DFT results

Co<sub>2</sub>Ni<sub>2</sub>Al<sub>3</sub>In (I4mm) was studied in r2SCAN (remark: doubtful: it includes the strain energy of another functional's geometry), where its formation enthalpy equals -0.38 eV/atom. Cd<sub>2</sub>AlCr<sub>3</sub>S<sub>8</sub> (R-3m) was studied in WC (remark: doubtful: it includes the strain energy of another functional's geometry), where its formation enthalpy equals -0.84 eV/atom.